Calculations on MgNi4H5 in #87 with DFT (r2SCAN) yield a mass density of 6.47 g/cm3, an E_compound − E_competing phases of 62 meV/atom, a cohesive energy (E_coh) of 3.26 eV per atom and a N(E_F) of 0.26 per eV per atom.
Calculations on TiW3 in #166 with DFT (r2SCAN) yield a mass density of 15.66 g/cm3, an E_compound − E_competing phases of 38 meV/atom, a cohesive energy (E_coh) of 7.19 eV per atom and a N(E_F) of 0.71 per eV per atom.
With optB86b-vdW, we obtain for Rb2Ba6Pd in #164 a mass density of 3.46 g/cm3, an E_compound − E_competing phases of 52 meV/atom and a N(E_F) of 1.15 per eV per atom.
Calculations on FePdSe in #129 with DFT (r2SCAN) yield a mass density of 6.80 g/cm3, an E_compound − E_competing phases of 98 meV/atom, a cohesive energy (E_coh) of 3.99 eV per atom and a N(E_F) of 0.49 per eV per atom.
Calculations on SrSn4Te5 in #79 with r2SCAN+rVV10 yield a mass density of 6.02 g/cm3, an E_compound − E_competing phases of 28 meV/atom and a cohesive energy (E_coh) of 3.44 eV per atom.
With r2SCAN+rVV10, we obtain for OsPTe in #14 a mass density of 10.34 g/cm3 and a cohesive energy (E_coh) of 5.32 eV per atom.
Calculations on Na4NiO3 in #12 with r2SCAN+U yield a mass density of 2.94 g/cm3 and an E_compound − E_competing phases of 99 meV/atom.
With r2SCAN+U, we obtain for Ba2CuO3 in #131 a mass density of 6.25 g/cm3 and an E_compound − E_competing phases of 15 meV/atom.
With DFT (r2SCAN), we obtain for Fe3Co9Si4 in #139 a mass density of 7.77 g/cm3, an E_compound − E_competing phases of -7 meV/atom, a cohesive energy (E_coh) of 5.08 eV per atom and a N(E_F) of 0.17 per eV per atom.
Calculations on Ag2NiGeO4 in #10 with r2SCAN+U yield a mass density of 7.19 g/cm3 and an E_compound − E_competing phases of -37 meV/atom.
With DFT (r2SCAN), we obtain for AcRh3O6 in #12 a mass density of 7.53 g/cm3, an E_compound − E_competing phases of 9 meV/atom and a cohesive energy (E_coh) of 5.31 eV per atom.
With DFT (r2SCAN), we obtain for YHf3N5 in #63 a mass density of 10.22 g/cm3, an E_compound − E_competing phases of -42 meV/atom and a cohesive energy (E_coh) of 7.23 eV per atom.
Calculations on Sc3MgN in #221 with DFT (r2SCAN) yield a mass density of 3.13 g/cm3, an E_compound − E_competing phases of -4 meV/atom, a cohesive energy (E_coh) of 4.61 eV per atom and a N(E_F) of 0.77 per eV per atom.
With r2SCAN+rVV10, we obtain for Cs2AlOHF5 in #12 a mass density of 4.05 g/cm3, an E_compound − E_competing phases of 53 meV/atom and a cohesive energy (E_coh) of 4.45 eV per atom.
Calculations on wurtzite CdSe with r2SCAN+rVV10 yield a mass density of 5.59 g/cm3, an E_compound − E_competing phases of -376 meV/atom and a cohesive energy (E_coh) of 2.74 eV per atom. When it is measured, the density is 5.66 g/cm³ (cadmoselite, wurtzite type, X-ray density) and the cohesive energy is 484 kJ/mol, or 2.51 eV per atom (heats of formation).
Calculations on chalcopyrite MgSiP2 in I-42d with r2SCAN+rVV10 yield a mass density of 2.29 g/cm3, an E_compound − E_competing phases of -78 meV/atom and a cohesive energy (E_coh) of 3.95 eV per atom. In the lab, MgSiP2 (I-42d) shows a density of 2.3 g/cm³ (chalcopyrite, 298 K, X-ray).